{"compound": "Zn2Cu4Si2Se5S3", "space_group": "P1, no. 1", "system": "+6.75% shear strain between [001] and [100]", "method": "PBEsol", "computed band gap [eV]": 0.79}
{"compound": "KRb4H5", "space_group": "R-3m, no. 166", "method": "HSE06", "computed band gap [eV]": 3.98}